Simulation summary

Task: estimate the PBEsol result for orthorhombic YRhGa2 in Cmcm.
Answer: electrical resistivity of a square nanowire 8 nm wide at room temperature 57.1 μΩ-cm